r2SCAN run on Sr2RhSi [Amm2, No. 38] finished: Rh 4d orbital occupancy per atom = 8.8, occupied Rh 4d band centre relative to E_F = -2.26 eV, Si 3p orbital occupancy per atom = 3.5, occupied Si 3p band centre relative to E_F = -2.40 eV
r2SCAN run on TiNb2Ga [P4/mmm, No. 123] finished: imaginary dielectric function ε_2 (interband only) at 3 eV = 19, imaginary dielectric function ε_2 (interband only) at 5 eV = 12
r²SCAN+U+rVV10 run on Tl2BaMoBr8 [P2/m] finished: density of states at the Fermi level with spin-orbit coupling = 0.27 per eV per atom
HSE06 run on C16H14N2O3S2 [P-1, No. 2] finished: calculated band-gap energy = 3.51 eV